First-principles data

Neutral H in an interstitial position in ordered Hf0.5Ti1.5C in P63/mmc (48-atom cell) was studied in HSE06, where its density of states within about 0.4 eV of the Fermi level equals 0.420 states/eV per atom. Within r2SCAN+rVV10, Mn replacing Zn (site 2 of 2) in Zn2MgO3 in P-3m1 (1 in 16) is found to have a net spin moment of the cell of 5 μB and a largest spin moment on one atom of 4.351 μB. Within r2SCAN, a neutral Fe vacancy defect (site 2 of 2) in PtFe2 in Pnma (24-atom cell) (remark: doubtful: the cells may differ in a second way, such as a distortion that only some of them made, so their differences needn't come from the stated change) is found to have a density of states within about 0.4 eV of the Fermi level of 0.652 states/eV per atom, a spin polarisation near the Fermi level of -60.27 %, a net spin moment of the cell of 48.76 μB and a largest spin moment on one atom of 3.245 μB. Within r2SCAN+SOC, Ga substituting for Mg (site 2 of 2) in Mg3V2O8 in Cmce (1 in 6) is found to have a computed widest gap near the Fermi level of 3.258 eV and a computed gap between filled and empty levels of 0.000 eV. As measured, undoped Mg3V2O8 (Cmce) has an optical gap of 3.85 eV (fundamental absorption boundary, optical absorption). Within r2SCAN+SOC, the (010) MoTi4 surface in P21/m (8.7 Å film) is found to have a work function of 4.21 eV. Within HSE06, a neutral Al vacancy defect (site 1 of 4) in Al7Ti3 in P-1 (30-atom cell) is found to have a density of states within about 0.4 eV of the Fermi level of 0.343 states/eV per atom. Hg replacing B (site 1 of 4) in ordered Ga0.75Al0.25BN2 in P3m1 (25% Hg) was studied in PBEsol (remark: doubtful: the moment doesn't fit the electron count, so bands are partly filled on this k-mesh), where its net spin moment of the cell equals 0.780 μB and its largest spin moment on one atom equals 0.628 μB. Within PBEsol, Se replacing Te (4-fold site) in Hf3PTe3 in P21/m (1 in 12) is found to have a density of states within about 0.4 eV of the Fermi level of 0.364 states/eV per atom. PbThI6 in P-31c was studied in r2SCAN+rVV10, where its formation energy equals -1.42 eV per atom. Within HSE06, Se replacing O in PbNiSr3O6 in R-3c (1 in 24) is found to have a lattice constant a of 9.837 Å, a lattice constant c of 11.47 Å, a mean distance from the doped site to its 2 nearest neighbours of 2.506 Å and a change in volume per atom of 3.986 %. Co5Mn3 in Pmm2 was studied in rev-vdW-DF2 (remark: doubtful: it includes the strain energy of another functional's geometry), where its formation energy equals -0.01 eV per atom. hexagonal Pd2Ge in P-62m was studied in LDA, where its density of states within about 0.4 eV of the Fermi level equals 0.232 states/eV per atom. Within HISS, a neutral Te vacancy (next to 1 V and 2 Zr) in a sheet of Zr2VTe6 (27-atom cell) (remark: doubtful) is found to have a net spin moment of the cell of 5.993 μB. Within r2SCAN, the (100) AgCsCl2 surface in P4/nmm (9.9 Å film) is found to have an ionization potential of 5.62 eV. A neutral Ru-on-Mg antisite (10-fold site) in Mg3Y4Ru2 in P2/m (36-atom cell, from the pure elements) was studied in HSE06 (remark: doubtful: it includes the strain energy of another functional's geometry), where its formation energy equals 0.16 eV. Within r2SCAN, the (001) Al2Pd8Hf surface in Immm (12.2 Å film) is found to have a work function of 4.70 eV. Within r2SCAN, the (101) surface of alpha-cristobalite GeO2 in P41212 (8.2 Å film) is found to have an ionization potential of 8.90 eV. Within HSE06, IrMn2N in P-6m2 (remark: doubtful: it includes the strain energy of another functional's geometry) is found to have a formation energy of 0.76 eV per atom. Within MACE-MPA-0 (machine-learned potential), Ca substituting for Mg (site 1 of 4) in Mg9In2Al in P4/mmm (1 in 36) is found to have a substitution energy of -0.14 eV. ZrScMg in I4mm was studied in PET-OMat-S (machine-learned potential), where its volume equals 23.4 Å³ per atom. the (10-10) AuCuO2 surface in P63/mmc (7.7 Å film) was studied in HSE06, where its net magnetic moment equals 0.08 μB per atom. Sn replacing Bi (4-fold site) in Bi2PdLa in C2/m (1 in 16) was studied in BEEF-vdW (remark: doubtful: it includes the strain energy of another functional's geometry), where its substitution energy equals -0.18 eV. Within LDA, a (100)-oriented film of In3Au (about 10 Å thick, with Ag for the outermost In) is found to have a computed band gap of 0.00 eV. Si replacing P in Ag4CaP2 in Cmmm (8.33% Si) was studied in r2SCAN, where its density of states within about 0.4 eV of the Fermi level equals 0.233 states/eV per atom. Within HISS+SOC, the (010) PdK2S2 surface in Cmc21 (5.7 Å film) is found to have a computed band gap of 2.58 eV. the (100) IrFeLaSi2 surface in I-4m2 (6.1 Å film) was studied in r2SCAN, where its surface energy equals 1.65 J/m². the (100) Ba3SiCl2 surface in Immm (9.4 Å film) was studied in PET-OMAD-S+D3(BJ) (machine-learned potential), where its surface energy equals 0.67 J/m². CdHgIn8Sb8Se2 in Cm was studied in optPBE-vdW, where its volume equals 35.9 Å³ per atom. A 2D slab of Ti3Te2 in I4/mmm (1 layer) was studied in PET-MAD-S 1.6 (machine-learned potential) (remark: doubtful: it includes the strain energy of another functional's geometry), where its formation energy equals -0.63 eV per atom. Within r2SCAN, neutral antisite Sb on the Ge sublattice in Sr5Ge2Sb in Fmmm (32-atom cell) is found to have a mean outward shift of the defect site's first shell of neighbours of 0.088 Å and a largest shift of a host atom of 0.132 Å. Within PET-OMAD-S (machine-learned potential), the (11-20) AlZn3Sc4 surface in R-3m (9.4 Å film) is found to have a surface energy of 1.35 J/m². Pb replacing Bi in A15 BiNb3 (1 in 8) was studied in r2SCAN, where its substitution energy equals 0.20 eV.